Calculated properties

formula & space group & system & method & result & experimental value \\
\hline
CaNbBi2O8 & Cmmm & (100)-oriented surface, 10.4 Å slab & DFT-HSE06 & electron work function 7.00 eV & - \\
Cs4AgBr3 & Cmmm & - & DFT-r2SCAN & calculated band-gap energy 2.40 eV & - \\
strontium hafnium oxide & R-3 & neutral hafnium self-interstitial, simulation box of 30 atoms & evGW0@r2SCAN & calculated maximum gap around the Fermi energy 3.134 eV; calculated energy gap between occupied and unoccupied states 0.663 eV & undoped SrHfO3 (cubic perovskite, Pm-3m): band gap 6.1 eV \\
MgSc2Pd3 & P-3m1 & - & MACE-MPA-0 (machine-learned potential) & B_0 93 GPa & - \\